[DFT-r2SCAN] 6H-CSi (P63mc, no. 186): G-modulus = 203 GPa, modulus of elasticity in tension = 469 GPa; vs measured: shear modulus 195 GPa (α (mainly 6H), ceramic, hot-pressed, Al-based sintering aid, ultrasonic wave speeds), Young's modulus 450 GPa (6H, approximate value)
[DFT-r2SCAN] F2O2SnZn (Pmmm, no. 47): G-modulus = 63 GPa, modulus of elasticity in tension = 165 GPa
[DFT-r2SCAN] CaIn2Zn2 (I4/mmm, no. 139), (213) surface: surface energy γ = 0.8 J/m²
[HSE06+D3] O3ScY (R-3, no. 148): volume = 13 Å3/atom
[r2SCAN+U] Zr2W2O7 (Fd-3m): ρ = 8.64 g/cm³, energy relative to competing phases = 169 meV per atom
[rev-vdW-DF2] Rb6Ag3O2 (P-3m1): volume = 34 Å3/atom
[Boltzmann equation in the hybrid HSE06] Ba6Gd2O18Te3 (P-3, no. 147), temperature: 300 (remark: without scattering by spins): κL along the lowest-κ direction at 300 K (HSE06, BTE) = 0.84 W m-1 K-1, lattice thermal conductivity anisotropy ratio κ_max/κ_min at 300 K (BTE, HSE06) = 1.34
[DFT-r2SCAN] C54 NbSi2: ρ = 5.62 g/cm³, energy relative to competing phases = 25 meV per atom, cohesive energy Ec = 5.77 eV/atom, density of states at the Fermi level = 0.26 per eV per atom; vs measured: NbSi2 (P6222): density 5.69 g/cm³
[Meep, on r2SCAN with the gap of HSE06] GaMnN2 (Pna21, no. 33): extinction ratio of the wire-grid polarizer at 193 nm = 37.4 dB, wire-grid pass-axis transmission (193 nm) = 26 %
[r2SCAN+U] BeCuO2 (P42/mmc, no. 131), temperature: 300 (remark: without scattering by spins): largest eigenvalue of κ_lat (r2SCAN+U, phonon BTE, T = 300 K) = 84.39 W m-1 K-1, κl,avg (300 K, isotopically pure, BTE, r²SCAN+U) = 74.68 W m-1 K-1, lattice thermal conductivity along the a axis at 300 K from the Boltzmann transport equation with r2SCAN+U = 84.39 W m-1 K-1, κ_lat,b (300 K, BTE, r²SCAN+U) = 84.39 W m-1 K-1, κL along c at 300 K (r2SCAN+U, phonon BTE) = 44.59 W m-1 K-1
[HSE06+D3] As2CdGaK (Pnma, no. 62): computed bandgap energy = 0.5 eV
[DFT-r2SCAN] CaSnTe2 (R-3m, no. 166): formation enthalpy = -1.0 eV/atom